Relaxed structures from a DFT study of these cases:
- O on C's site with added H near the interface of nitrided SiO2 on the polar faces of 4H-SiC
- O on C's site near the interface of nitrided SiO2 on the polar faces of 4H-SiC

They can include metastable forms and reference structures, such as a clean host or a free molecule. Learned potentials proposed many of the starting structures, and made any amorphous part.

A periodic cell (C82H4N13O63Si122, charge +1), relaxed in r2SCAN:
284
Lattice="11.0972 0 0 -0.4268 11.089 0 -0.4669 -0.38 26.8402" pbc="T T T"
C 7.989 0.705 0.549
C 2.03 2.067 0.71
C 3.288 7.292 0.692
C 0.209 7.952 0.683
C 10.132 2.943 0.798
C 6.343 6.517 0.751
N 5.009 1.379 0.929
C 1.218 5.062 0.862
N 8.376 8.791 0.89
N 5.408 9.571 0.873
N 2.453 10.255 0.945
N 10.547 10.976 0.899
N 7.099 3.609 0.977
N 4.199 4.285 0.971
N 9.251 5.826 1.009
Si 1.581 0.333 1.342
Si 9.73 1.14 1.304
Si 5.029 7.855 1.275
Si 1.995 8.554 1.327
Si 10.048 9.292 1.29
Si 7.107 10.012 1.254
Si 6.686 1.905 1.351
Si 3.762 2.592 1.352
Si 0.766 3.337 1.419
Si 8.781 4.139 1.43
Si 5.846 4.78 1.432
Si 2.949 5.517 1.417
Si 8.048 7.078 1.397
Si 4.143 10.76 1.358
Si -0.157 6.253 1.462
C 1.582 0.39 3.241
C 9.686 1.135 3.219
C 6.714 1.858 3.248
C 4.993 7.776 3.199
C 1.993 8.501 3.23
C 10.127 9.243 3.211
C 7.132 10.031 3.19
C 3.718 2.596 3.261
C 0.748 3.341 3.295
C 8.835 4.091 3.303
C 5.859 4.83 3.303
C 2.889 5.564 3.284
C -0.117 6.292 3.315
C 7.976 7.059 3.271
C 4.144 10.734 3.256
Si 0.724 9.747 3.848
Si 6.281 0.141 3.878
Si 3.296 0.875 3.868
Si 0.298 1.615 3.861
Si 8.41 2.358 3.889
Si 5.433 3.094 3.895
Si 2.458 3.837 3.905
Si 10.549 4.572 3.928
Si 7.56 5.332 3.918
Si 4.587 6.066 3.9
Si 1.597 6.784 3.898
Si 9.684 7.538 3.897
Si 6.699 8.299 3.857
Si 3.708 9.004 3.871
Si 8.84 10.485 3.853
C 6.274 0.138 5.788
C 3.298 0.883 5.803
C 0.3 1.623 5.79
C 8.419 2.351 5.79
C 5.437 3.094 5.792
C 2.454 3.836 5.797
C 10.556 4.585 5.81
C 7.56 5.323 5.806
C 4.588 6.063 5.794
C 1.613 6.769 5.774
C 9.66 7.53 5.771
C 6.689 8.284 5.772
C 3.69 8.998 5.783
C 0.738 9.788 5.754
C 8.849 10.469 5.765
Si 1.585 0.392 6.218
Si 9.683 1.096 6.382
Si 6.712 1.859 6.412
Si 3.736 2.617 6.4
Si 0.739 3.362 6.396
Si 8.844 4.092 6.404
Si 5.859 4.828 6.417
Si 2.886 5.569 6.405
Si -0.112 6.358 6.43
Si 7.974 7.052 6.41
Si 4.987 7.789 6.412
Si 1.944 8.495 6.446
Si 10.16 9.215 6.432
Si 7.136 9.996 6.399
Si 4.142 10.709 6.4
H 0.321 8.076 7.09
O 1.589 0.395 8.312
C 9.711 1.118 8.273
C 6.713 1.866 8.309
C 3.729 2.59 8.287
C 0.744 3.308 8.286
C 8.828 4.089 8.283
C 5.85 4.82 8.313
C 2.879 5.57 8.296
C -0.137 6.263 8.316
C 7.991 7.051 8.315
C 5 7.779 8.313
C 10.103 9.31 8.341
C 7.12 10.002 8.304
C 4.127 10.75 8.309
C 2.048 8.548 8.359
Si 7.981 0.628 8.944
Si 2.056 2.152 8.916
Si 10.09 2.852 8.878
Si 7.136 3.597 8.943
Si 1.172 5.097 8.908
Si 9.269 5.801 8.947
Si 6.28 6.55 8.95
Si 0.295 8.019 8.882
Si 10.872 -0.12 8.993
Si 5.013 1.375 8.951
Si 4.148 4.343 8.957
Si 3.308 7.282 8.976
Si 8.398 8.779 8.958
Si 5.426 9.49 8.955
Si 2.528 10.165 9.021
C 2.043 2.056 10.741
C 10.087 2.842 10.725
C -0.094 -0.087 10.846
C 7.995 0.635 10.84
C 5 1.37 10.841
C 7.142 3.6 10.838
C 1.173 5.104 10.765
C 9.27 5.804 10.848
C 6.276 6.547 10.847
C 0.282 8.018 10.844
C 8.413 8.781 10.847
C 4.149 4.328 10.863
C 3.284 7.269 10.877
C 5.414 9.488 10.854
C 2.422 10.243 10.876
Si 0.726 3.343 11.169
Si 1.593 0.4 11.533
Si 9.707 1.158 11.459
Si 6.709 1.88 11.458
Si 3.718 2.603 11.478
Si 8.865 4.073 11.456
Si 5.871 4.825 11.493
Si 2.849 5.54 11.511
Si -0.119 6.285 11.494
Si 7.99 7.048 11.456
Si 4.99 7.751 11.512
Si 1.973 8.481 11.498
Si 10.126 9.262 11.485
Si 7.123 10 11.474
Si 4.157 10.735 11.485
C 0.745 3.322 12.889
C 9.732 1.172 13.348
C 6.689 1.886 13.322
C 8.001 7.061 13.316
C 3.692 2.61 13.379
C 8.907 4.051 13.372
C 5.909 4.834 13.404
C 2.83 5.504 13.443
C 4.973 7.725 13.429
C 1.972 8.489 13.378
C 10.117 9.316 13.391
C 7.112 10.011 13.356
C 4.141 10.715 13.364
C 1.597 0.418 13.501
C -0.122 6.254 13.451
Si 0.363 1.841 13.921
Si 8.41 2.362 13.946
Si 2.22 3.738 13.909
Si -0.368 4.386 13.915
Si 7.667 5.334 13.944
Si 3.687 8.983 13.944
Si 6.261 0.163 13.967
Si 3.341 0.89 14.025
Si 5.429 3.131 14.008
Si 9.681 7.584 13.973
Si 6.703 8.265 13.993
Si 8.807 10.553 13.962
Si 4.557 5.965 14.075
Si 1.571 6.735 14.101
Si 0.721 9.741 14.087
C 0.742 3.3 15.21
H 6.713 8.262 15.473
O 3.643 0.973 15.645
O 8.396 2.191 15.581
O 7.958 5.457 15.555
O 3.488 8.953 15.564
O 8.559 10.741 15.594
N 6.305 0.414 15.706
O 4.557 5.685 15.711
N 9.507 7.786 15.68
N 5.378 3.108 15.764
N 0.74 9.435 15.829
N 1.641 6.804 15.874
Si 7.928 0.755 16.217
Si 5.061 1.47 16.315
H 0.725 3.276 16.299
Si 2.139 8.446 16.315
Si 8.992 6.328 16.45
O 10.368 5.453 16.702
Si -0.621 8.787 16.715
Si 5.018 4.502 16.753
Si 0.619 6.263 17.194
O 6.135 5.178 17.722
O 0.036 7.694 17.732
O 7.919 0.871 17.792
O 3.92 3.936 17.843
O 8.231 6.782 17.769
O 2.6 8.432 17.837
O 9.761 9.702 17.838
O 4.91 1.523 17.927
Si 6.881 6.356 18.542
O 1.168 5.662 18.615
O 5.96 7.68 18.701
O 0.287 0.657 18.837
Si 4 2.598 18.773
O 2.519 1.997 18.983
Si 10.015 10.478 19.233
Si 7.624 0.388 19.301
O 6.03 10.345 19.34
Si 2.474 8.861 19.378
O 2.081 10.429 19.384
Si 1.726 0.746 19.585
O 9.007 -0.241 19.807
Si 5.541 8.839 19.757
O 7.442 5.812 19.947
Si 0.689 6.379 20.037
O 3.952 8.778 20.012
O 10.148 6.219 20.12
O 1.435 7.84 20.102
O 7.416 1.741 20.154
O 4.638 2.82 20.229
O -0.371 9.808 20.566
Si 8.813 5.525 20.762
O 8.935 3.898 20.878
O 1.418 0.866 21.185
O 6.236 8.445 21.154
Si 7.927 2.715 21.358
O 1.2 5.651 21.395
Si 5.136 2.623 21.752
Si 0.212 10.67 21.837
O 6.556 3.389 21.923
O 5.438 1.077 22.158
O 8.58 6.15 22.225
O 7.587 10.435 22.168
O 8.663 1.84 22.511
Si 6.605 9.209 22.514
O 10.526 0.033 22.783
O 3.987 3.127 22.756
O 1.267 9.9 22.801
Si 8.973 0.328 23.007
Si 1.299 5.784 22.998
O 5.304 9.809 23.255
O 2.356 6.923 23.443
Si 5.277 0.239 23.534
Si 7.731 6.619 23.495
O 7.341 8.173 23.467
O 1.83 4.376 23.558
O 6.396 5.715 23.662
O -0.094 6.135 23.731
O 3.717 0.23 23.874
Si 3.187 3.667 24.039
Si 2.037 10.357 24.158
O 8.626 0.014 24.577
O 4.593 7.324 24.713
O 6.137 0.868 24.781
O 4.2 4.686 24.785
Si 5.299 5.866 24.827
O 8.634 6.533 24.815
Si 2.994 7.528 24.79
O 2.573 9.061 24.939
O 1.505 0.131 25.128
O 2.653 2.537 25.07
Si 10.127 6.055 25.088
O -0.055 2.16 25.206
O 8.266 2.373 25.353
Si 7.599 0.869 25.508
O 9.988 4.473 25.463
Si 1.425 1.657 25.669
Si 9.734 2.915 25.814
O 2.521 6.703 26.119
O -0.287 7.148 26.118
O 6.137 5.856 26.206
H 0.792 4.686 26.612

A periodic cell (C82H4N13O63Si122, charge +2, net moment 1 μB), relaxed in r2SCAN:
284
Lattice="11.0972 0 0 -0.4268 11.089 0 -0.4669 -0.38 26.8402" pbc="T T T"
C 8.005 0.708 0.542
C 2.042 2.065 0.709
C 6.361 6.521 0.743
C 3.301 7.295 0.685
C 0.224 7.954 0.68
C 10.146 2.945 0.792
N 5.025 1.386 0.917
C 1.232 5.063 0.864
N 8.397 8.794 0.888
N 5.428 9.573 0.856
N 2.468 10.258 0.943
N 10.563 10.977 0.903
N 7.113 3.615 0.97
N 4.212 4.296 0.965
N 9.268 5.829 1.009
Si 7.125 10.017 1.236
Si 1.596 0.333 1.341
Si 9.745 1.144 1.294
Si 6.702 1.909 1.335
Si 3.776 2.6 1.333
Si 5.047 7.858 1.254
Si 2.01 8.558 1.317
Si 10.066 9.294 1.283
Si 4.163 10.764 1.335
Si 0.779 3.335 1.413
Si 8.795 4.141 1.417
Si 5.861 4.787 1.419
Si 2.962 5.524 1.411
Si 8.068 7.082 1.39
Si -0.141 6.255 1.454
C 9.704 1.138 3.217
C 6.731 1.864 3.236
C 3.737 2.607 3.241
C 5.011 7.78 3.186
C 2.008 8.506 3.232
C 10.146 9.246 3.216
C 7.15 10.033 3.179
C 4.17 10.737 3.232
C 1.603 0.387 3.255
C 0.762 3.338 3.295
C 8.85 4.093 3.295
C 5.875 4.838 3.293
C 2.899 5.572 3.288
C -0.102 6.293 3.316
C 7.999 7.064 3.275
Si 3.332 0.885 3.839
Si 6.716 8.302 3.844
Si 3.732 9.011 3.841
Si 8.853 10.49 3.833
Si 6.303 0.146 3.857
Si 0.316 1.611 3.866
Si 8.426 2.361 3.877
Si 5.452 3.102 3.875
Si 2.473 3.839 3.893
Si 10.562 4.568 3.911
Si 7.576 5.335 3.907
Si 4.601 6.071 3.888
Si 1.607 6.792 3.895
Si 9.707 7.542 3.895
Si 0.739 9.745 3.856
C 3.354 0.896 5.744
C 6.303 0.144 5.77
C 0.326 1.604 5.807
C 8.436 2.353 5.782
C 5.461 3.107 5.773
C 2.465 3.844 5.788
C 10.565 4.573 5.801
C 7.577 5.328 5.796
C 4.594 6.069 5.786
C 1.599 6.803 5.796
C 9.705 7.545 5.793
C 6.708 8.284 5.766
C 3.729 9.012 5.764
C 0.747 9.76 5.807
C 8.848 10.481 5.753
Si 1.663 0.401 6.22
Si 9.69 1.099 6.387
Si 6.725 1.868 6.397
Si 3.764 2.632 6.377
Si 0.754 3.35 6.389
Si 8.849 4.088 6.4
Si 5.872 4.835 6.406
Si 2.89 5.576 6.401
Si -0.115 6.31 6.404
Si 7.989 7.05 6.406
Si 5.009 7.785 6.405
Si 2.031 8.517 6.403
Si 10.113 9.265 6.406
Si 7.139 9.995 6.395
Si 4.183 10.729 6.379
O 2.055 0.512 8.087
C 9.62 1.109 8.277
C 6.696 1.879 8.295
C 3.773 2.639 8.268
C 0.742 3.298 8.276
C 8.838 4.084 8.279
C 5.858 4.827 8.302
C 2.875 5.574 8.288
C -0.128 6.306 8.288
C 7.97 7.021 8.306
C 4.989 7.778 8.306
C 1.988 8.555 8.31
C 10.067 9.212 8.312
C 7.125 9.987 8.302
C 4.186 10.735 8.292
H 0.875 0.181 8.585
Si 7.917 0.632 8.95
Si 5.013 1.384 8.942
Si 2.119 2.202 8.886
Si 10.079 2.828 8.885
Si 7.135 3.602 8.941
Si 4.165 4.361 8.949
Si 1.167 5.099 8.896
Si 9.267 5.797 8.941
Si 6.263 6.54 8.95
Si 3.289 7.285 8.961
Si 0.278 8.018 8.973
Si 8.356 8.724 8.957
Si 5.437 9.48 8.951
Si 2.573 10.181 8.966
Si 10.162 10.869 9.098
C 2.021 2.04 10.704
C 10.067 2.825 10.727
C 7.958 0.63 10.843
C 4.98 1.369 10.829
C 7.126 3.596 10.834
C 1.153 5.098 10.752
C 9.26 5.796 10.841
C 6.257 6.539 10.843
C 8.386 8.764 10.847
C 5.395 9.481 10.847
C 2.399 10.243 10.828
C -0.186 -0.121 10.91
C 4.133 4.325 10.853
C 3.263 7.27 10.861
C 0.26 8.014 10.87
Si 0.708 3.33 11.155
Si 1.555 0.385 11.503
Si 9.657 1.16 11.494
Si 6.681 1.88 11.463
Si 3.697 2.596 11.468
Si 8.848 4.063 11.458
Si 5.852 4.818 11.496
Si 2.832 5.536 11.503
Si -0.136 6.264 11.508
Si 7.968 7.03 11.461
Si 4.971 7.746 11.509
Si 1.965 8.486 11.494
Si 10.081 9.237 11.534
Si 7.096 9.992 11.482
Si 4.135 10.734 11.472
C 0.728 3.311 12.876
C 6.665 1.882 13.322
C 7.981 7.049 13.318
C 4.117 10.709 13.348
C 9.702 1.168 13.37
C 3.669 2.603 13.364
C 8.888 4.043 13.37
C 5.889 4.827 13.402
C 2.812 5.498 13.431
C 4.952 7.718 13.422
C 1.953 8.487 13.367
C 10.089 9.298 13.417
C 7.089 10.002 13.358
C 1.572 0.406 13.476
C -0.139 6.244 13.452
Si 0.344 1.832 13.913
Si 2.201 3.73 13.898
Si -0.383 4.373 13.913
Si 3.667 8.979 13.938
Si 6.235 0.158 13.967
Si 3.316 0.883 14.01
Si 8.381 2.359 13.961
Si 5.404 3.126 14.009
Si 7.648 5.324 13.95
Si 9.658 7.566 13.991
Si 6.68 8.255 13.995
Si 8.779 10.544 13.98
Si 4.537 5.958 14.074
Si 1.556 6.729 14.1
Si 0.702 9.732 14.089
C 0.73 3.288 15.2
H 6.687 8.248 15.474
O 3.612 0.966 15.628
O 8.36 2.188 15.592
O 7.947 5.443 15.556
O 3.47 8.951 15.555
O 8.524 10.735 15.604
N 6.273 0.407 15.701
O 4.536 5.678 15.706
N 9.487 7.77 15.691
N 5.346 3.103 15.759
N 0.724 9.425 15.825
N 1.63 6.798 15.866
Si 7.893 0.749 16.229
Si 5.027 1.463 16.312
H 0.714 3.264 16.288
Si 2.127 8.44 16.318
Si 8.981 6.309 16.462
O 10.363 5.439 16.694
Si -0.634 8.775 16.721
Si 4.998 4.498 16.757
Si 0.613 6.25 17.193
O 6.119 5.173 17.718
O 0.031 7.681 17.727
O 7.884 0.862 17.8
O 3.901 3.932 17.844
O 8.221 6.761 17.777
O 2.595 8.423 17.835
O 9.752 9.692 17.839
O 4.879 1.515 17.92
O 1.165 5.65 18.61
Si 6.868 6.342 18.552
O 5.953 7.67 18.709
O 0.275 0.647 18.838
Si 3.981 2.593 18.777
O 2.501 1.995 18.984
Si 10.006 10.468 19.237
Si 7.608 0.376 19.313
Si 2.465 8.853 19.379
O 6.014 10.334 19.351
O 2.072 10.421 19.376
Si 1.716 0.738 19.585
O 8.995 -0.254 19.803
Si 5.529 8.828 19.768
O 7.433 5.794 19.953
Si 0.685 6.366 20.035
O 3.94 8.765 20.017
O 10.146 6.202 20.114
O 1.423 7.831 20.095
O 7.409 1.731 20.163
O 4.632 2.812 20.227
O -0.378 9.799 20.568
Si 8.811 5.513 20.763
O 8.934 3.887 20.882
O 1.415 0.854 21.186
O 6.224 8.434 21.165
Si 7.923 2.708 21.362
O 1.204 5.641 21.393
Si 5.133 2.617 21.75
Si 0.211 10.659 21.838
O 6.552 3.383 21.924
O 5.434 1.071 22.158
O 8.588 6.148 22.224
O 7.586 10.428 22.167
O 8.661 1.833 22.515
Si 6.604 9.202 22.519
O 10.528 0.024 22.786
O 3.986 3.123 22.755
O 1.268 9.891 22.803
Si 8.975 0.32 23.003
Si 1.309 5.781 22.994
O 5.308 9.805 23.268
O 2.374 6.915 23.438
Si 5.279 0.237 23.536
Si 7.739 6.616 23.492
O 7.345 8.169 23.472
O 1.834 4.375 23.568
O 6.404 5.711 23.66
O -0.081 6.143 23.73
O 3.72 0.225 23.883
Si 3.194 3.666 24.039
Si 2.041 10.349 24.157
O 8.632 0.01 24.577
O 4.602 7.319 24.732
O 6.141 0.872 24.782
O 4.21 4.681 24.79
Si 5.31 5.859 24.825
O 8.643 6.529 24.814
Si 3.003 7.522 24.786
O 2.576 9.053 24.943
O 1.511 0.122 25.135
O 2.664 2.535 25.077
Si 10.138 6.057 25.081
O -0.044 2.157 25.203
O 8.276 2.377 25.352
Si 7.608 0.873 25.495
O 10.005 4.476 25.467
Si 1.435 1.651 25.662
Si 9.746 2.917 25.803
O 2.521 6.701 26.119
O -0.278 7.15 26.119
O 6.158 5.848 26.203
H 0.804 4.685 26.613

A periodic cell (C82H4N13O63Si122, charge +3), relaxed in r2SCAN:
284
Lattice="11.0972 0 0 -0.4268 11.089 0 -0.4669 -0.38 26.8402" pbc="T T T"
C 7.983 0.71 0.529
C 2.022 2.064 0.724
C 6.345 6.521 0.738
C 3.285 7.296 0.67
C 0.205 7.955 0.661
C 10.125 2.951 0.78
C 1.218 5.073 0.845
N 5.406 9.576 0.85
N 5.006 1.388 0.913
N 8.373 8.797 0.876
N 10.556 10.983 0.928
N 7.094 3.615 0.971
N 4.194 4.299 0.961
N 9.249 5.831 1.007
N 2.437 10.269 0.973
Si 5.029 7.857 1.243
Si 7.103 10.021 1.224
Si 1.574 0.335 1.321
Si 9.712 1.155 1.271
Si 6.686 1.911 1.328
Si 3.763 2.607 1.32
Si 1.99 8.546 1.298
Si 10.04 9.285 1.263
Si 4.153 10.769 1.324
Si 0.757 3.354 1.386
Si 8.775 4.144 1.411
Si 5.844 4.789 1.416
Si 2.946 5.527 1.402
Si -0.161 6.257 1.442
Si 8.046 7.082 1.384
C 9.657 1.141 3.185
C 6.705 1.864 3.236
C 3.725 2.62 3.23
C 4.994 7.779 3.181
C 2.002 8.486 3.207
C 10.108 9.235 3.189
C 7.13 10.032 3.174
C 4.164 10.729 3.221
C 0.743 3.368 3.263
C 8.829 4.096 3.293
C 5.857 4.839 3.294
C 2.884 5.57 3.283
C -0.12 6.299 3.308
C 7.977 7.063 3.271
C 1.578 0.388 3.395
Si 3.395 0.909 3.819
Si 0.215 1.692 3.808
Si 6.698 8.301 3.845
Si 3.72 9.004 3.84
Si 0.697 9.647 3.809
Si 8.828 10.491 3.824
Si 6.292 0.145 3.865
Si 8.392 2.368 3.879
Si 5.439 3.109 3.885
Si 2.456 3.845 3.888
Si 10.537 4.583 3.909
Si 7.555 5.337 3.91
Si 4.586 6.071 3.89
Si 1.592 6.779 3.895
Si 9.679 7.533 3.895
Si 1.581 0.401 5.502
C 3.324 0.892 5.742
C 0.266 1.646 5.724
C 8.833 10.485 5.744
C 6.269 0.14 5.78
C 8.412 2.351 5.785
C 5.431 3.098 5.784
C 2.447 3.842 5.783
C 10.551 4.576 5.799
C 7.56 5.327 5.8
C 4.581 6.068 5.787
C 1.588 6.803 5.797
C 9.69 7.547 5.793
C 6.695 8.285 5.765
C 3.711 9.009 5.761
C 0.72 9.723 5.75
Si 9.681 1.104 6.377
Si 6.704 1.862 6.412
Si 3.727 2.621 6.387
Si 0.743 3.351 6.383
Si 8.833 4.088 6.405
Si 5.855 4.83 6.415
Si 2.88 5.574 6.405
Si -0.128 6.312 6.408
Si 7.977 7.052 6.413
Si 4.999 7.783 6.41
Si 2.024 8.518 6.409
Si 10.101 9.268 6.398
Si 7.12 9.997 6.398
Si 4.139 10.72 6.395
H 1.552 0.143 7.545
C 9.717 1.1 8.27
C 6.707 1.861 8.306
C 3.73 2.586 8.276
C 0.736 3.309 8.274
C 8.833 4.084 8.281
C 5.85 4.818 8.308
C 2.875 5.563 8.29
C -0.132 6.308 8.289
C 7.985 7.043 8.31
C 4.991 7.779 8.309
C 1.994 8.53 8.321
C 10.134 9.268 8.305
C 7.124 9.998 8.299
C 4.112 10.739 8.308
O 1.571 0.31 8.514
Si 10.086 2.841 8.89
Si 1.166 5.11 8.906
Si 9.266 5.801 8.949
Si 7.971 0.626 8.952
Si 5.008 1.367 8.965
Si 2.079 2.246 8.966
Si 7.134 3.594 8.951
Si 4.155 4.346 8.963
Si 6.274 6.545 8.957
Si 3.3 7.267 8.973
Si 0.288 8.009 8.982
Si 8.393 8.759 8.958
Si 5.43 9.483 8.963
Si 10.385 10.929 9.047
Si 2.557 10.109 9.075
C 10.082 2.832 10.73
C 7.989 0.632 10.841
C 4.993 1.363 10.847
C 2.039 2.058 10.759
C 7.137 3.596 10.839
C 1.163 5.101 10.759
C 9.271 5.798 10.845
C 6.272 6.543 10.847
C 8.414 8.777 10.843
C -0.113 -0.102 10.872
C 4.145 4.323 10.862
C 3.278 7.266 10.871
C 0.278 8.013 10.877
C 5.414 9.484 10.855
C 2.428 10.222 10.901
Si 0.713 3.344 11.189
Si 9.695 1.155 11.485
Si 6.704 1.877 11.471
Si 3.72 2.602 11.501
Si 8.859 4.066 11.469
Si 5.868 4.821 11.505
Si 2.844 5.533 11.52
Si -0.127 6.267 11.523
Si 7.986 7.041 11.463
Si 4.988 7.746 11.522
Si 1.98 8.469 11.535
Si 10.11 9.257 11.525
Si 7.12 9.996 11.486
Si 4.162 10.729 11.51
Si 1.588 0.389 11.553
C 0.738 3.321 12.903
C 6.685 1.881 13.329
C 7.998 7.055 13.317
C 9.726 1.167 13.362
C 3.689 2.606 13.389
C 8.902 4.046 13.377
C 5.904 4.829 13.406
C 2.825 5.499 13.443
C 4.968 7.72 13.431
C 1.969 8.479 13.394
C 10.112 9.308 13.41
C 7.11 10.006 13.361
C 4.141 10.709 13.378
C 1.594 0.41 13.506
C -0.126 6.247 13.462
Si 0.358 1.836 13.935
Si 2.216 3.733 13.922
Si -0.374 4.38 13.938
Si 6.26 0.16 13.986
Si 3.34 0.885 14.04
Si 8.403 2.358 13.963
Si 5.427 3.127 14.025
Si 7.662 5.329 13.954
Si 9.673 7.577 13.994
Si 6.699 8.259 14.001
Si 3.686 8.977 13.962
Si 8.8 10.548 13.982
Si 4.553 5.958 14.084
Si 1.568 6.727 14.121
Si 0.718 9.732 14.109
C 0.741 3.291 15.223
H 6.705 8.254 15.48
O 8.392 2.188 15.593
O 7.954 5.452 15.558
O 3.484 8.945 15.575
O 8.551 10.738 15.605
N 6.302 0.412 15.716
O 3.639 0.968 15.653
O 4.548 5.676 15.712
N 9.496 7.779 15.692
N 5.375 3.105 15.771
N 0.736 9.423 15.839
N 1.641 6.794 15.88
Si 7.924 0.753 16.24
Si 5.057 1.467 16.333
H 0.726 3.264 16.312
Si 2.138 8.435 16.336
Si 8.989 6.317 16.465
O 10.368 5.443 16.689
Si -0.628 8.778 16.734
Si 5.011 4.499 16.768
Si 0.616 6.247 17.204
O 6.13 5.176 17.726
O 0.034 7.679 17.736
O 7.914 0.869 17.81
O 3.906 3.93 17.844
O 8.23 6.767 17.781
O 9.754 9.694 17.848
O 4.906 1.524 17.94
O 2.602 8.412 17.851
O 1.166 5.644 18.617
Si 6.876 6.349 18.556
O 5.96 7.676 18.704
O 0.286 0.643 18.849
Si 3.99 2.598 18.787
O 2.516 1.985 18.995
Si 10.011 10.469 19.247
Si 7.619 0.381 19.321
Si 2.474 8.847 19.395
O 6.026 10.338 19.351
O 2.079 10.413 19.389
Si 1.726 0.731 19.596
O 9.005 -0.246 19.822
Si 5.539 8.831 19.765
O 7.437 5.802 19.958
Si 0.69 6.36 20.042
O 3.951 8.765 20.027
O 10.151 6.204 20.127
O 1.434 7.822 20.111
O 7.409 1.733 20.173
O 4.633 2.837 20.237
O -0.375 9.789 20.574
Si 8.812 5.519 20.768
O 8.93 3.894 20.898
O 1.423 0.843 21.199
O 6.239 8.433 21.16
Si 7.923 2.71 21.372
O 1.211 5.624 21.395
Si 5.128 2.62 21.756
Si 0.211 10.649 21.842
O 6.551 3.372 21.949
O 5.406 1.064 22.149
O 8.584 6.159 22.229
O 7.57 10.437 22.18
O 8.669 1.837 22.524
Si 6.595 9.204 22.516
O 10.527 0.014 22.793
O 3.982 3.117 22.773
O 1.258 9.877 22.819
Si 8.976 0.321 23.001
Si 1.309 5.775 22.991
O 5.286 9.797 23.257
O 2.373 6.913 23.435
Si 5.259 0.228 23.522
Si 7.726 6.626 23.489
O 7.33 8.178 23.484
O 1.826 4.375 23.59
O 6.393 5.716 23.66
O -0.084 6.146 23.723
O 3.705 0.216 23.901
Si 3.188 3.664 24.05
Si 2.029 10.337 24.167
O 8.636 0.019 24.583
O 6.125 0.867 24.769
O 4.204 4.678 24.806
Si 5.302 5.858 24.824
O 8.63 6.534 24.815
O 4.594 7.319 24.755
Si 2.994 7.517 24.784
O 2.555 9.044 24.971
O 2.653 2.536 25.1
Si 10.125 6.06 25.062
O 1.5 0.112 25.154
O -0.06 2.154 25.209
O 8.251 2.387 25.348
Si 7.589 0.878 25.473
O 9.993 4.48 25.461
Si 1.419 1.645 25.656
Si 9.725 2.923 25.785
O 2.505 6.683 26.112
O -0.288 7.15 26.109
O 6.154 5.841 26.205
H 0.795 4.712 26.595
